Computed values

compound; space group; theory; N(E_F) [per eV per atom]
ScCoAs; P21/m; DFT (r2SCAN); 0.43